Calculated properties

potassium uranium chloride K5U2Cl12 (space group C2/m)
functional: r2SCAN+U
net magnetic moment μ: 0.26 μB/atom